DFT results

With r2SCAN, we obtain for the nitrogen–nitrogen complex (N_Ge–N_Ge) in α-germanium (at the measured lattice, charge 0, atom: Ge with 1 N at 1.94 Å and 3 Ge at 2.46 to 2.52 Å, 1.9 Å from the defect) a ground-state Bader charge of Ge of 0.51 e and a shift in the QTAIM atomic charge of Ge from its value in the defect-free crystal of 0.51 e.